| compound | case | method | shortest O(adsorbate)-Zn(surface) bond length [Å] | shortest H···O hydrogen-bond distance in O-H···O, adsorbate as donor [Å] | largest change in O–H bond distance upon adsorption [Å] | largest change in C–O bond distance upon adsorption [Å] | largest change in C–H bond distance upon adsorption [Å] |
|---|---|---|---|---|---|---|---|
| MeOH adsorbed on bare wurtzite ZnO(10-10) | intact molecule, surface coverage 0.75 nm^-2 | r2SCAN+rVV10 | 2.03 | 1.57 | 0.057 | 0.016 | -0.004 |